- formation of 2 H* from surface-bound H2 on the (321) facet of Mo with (CH3)3CN already adsorbed at an areal density of 3.0 nm⁻², slab cell with a surface area of 1.67 nm²: rev-vdW-DF2 (remark: this method missed its lab check on clean surfaces' barriers; the layer has a lower arrangement that the search missed; the layer rearranges into a higher form than its reference, and a lower one may exist; the search may have missed a lower arrangement of the layer; the clean surface's cell may differ in width) ΔE_TS relative to the clean surface (gas-phase reference for both) 0.22 eV